DFT results

When a Li-on-Mg substitution in Mg2HgSe3 (Cc) (Wyckoff 4a (0.0, 0.25, 0.5), at the chemical potential limit that most favors the defect) is calculated with r2SCAN+rVV10 with HSE06 band edges, the formation energy with Fermi level in mid gap is 0.37 eV.
We ran r2SCAN+rVV10 on the (010) surface plane of Ba2Ge2Te5 (Pna21) (terminated by Te over Ge, Te, Ba, Ba and Te) and found that its tensile surface stress averaged over directions is 0.0 N/m.
When the (111) surface of Sc3SnB (Pm-3m) (ending in B over Sc3Sn) is calculated with r²SCAN, the work function is 4.85 eV.
When the (100) surface plane of Tl2Sn2S3 (C2/c) (terminated by half a layer of S over TlSn) is calculated with r2SCAN+rVV10, the tensile surface stress averaged over directions is -0.1 N/m.
We ran r²SCAN on the (10-1) surface of AlPO4·2H2O (P21/c) (ending in H (out of OH) over O (out of AlPO3H), H, O (out of OH), H (out of OH), O, AlPO2H (out of AlPO3H), OH, O (out of OH) and AlPO3H) and found that its filled surface states above valence top is 0.35 eV, its empty surface states below conduction bottom is 0.22 eV and its tensile surface stress averaged over directions is 0.6 N/m.
When a Fe-on-Ga substitution in luzonite-type InGa3N4 (at the chemical potentials of the host's decomposition phases) is calculated with r2SCAN with HSE06 band edges, the formation energy with Fermi level in mid gap is 0.48 eV.
We ran HSE on a defect pair of an In-on-Hf substitution and Li at an interstitial site in monoclinic HfO2 (P21/c) (remark: some electrons of In_Hf–Li_i(-2) may be the host's own; shallow levels aren't counted) and found that its lowest stable charge is -2 e.
We ran r2SCAN with HSE06 band edges on an O vacancy defect in Sr6SnO8 (Fm-3m) (crystallographic site 24e, x/a = 0.21, y/b = 0, z/c = 0) (remark: further charges may be stable) and found that its unpaired electrons (charge +2) is 0.00, its unpaired electrons (charge +1) is 1 and its unpaired electrons (charge 0) is 0.00.
When the (100) surface plane of SrYScTe4 (P2/m) (terminated by half a layer of Sc over Te, from the bulk band edges) is calculated with HSE, the electron affinity is 3.21 eV.
We ran r²SCAN on the (114) surface plane of Mn3Al5 (I4/mmm) (terminated by Mn3Al5 over Mn3Al5) and found that its outer atoms move out from slab middle (Al) is 0.12 Å.
When the (0001) surface of WMo2Se2S4 (P3m1) (ending in Se over Mo, Se, S and Mo, from the bulk band edges) is calculated with r2SCAN+rVV10, the electron affinity is 4.51 eV.
When the (103) surface plane of Ag3InGa2Se6 (I-4) (terminated by 2 Se over Se and 3 Ga, from the bulk band edges) is calculated with HSE, the electron affinity is 4.80 eV.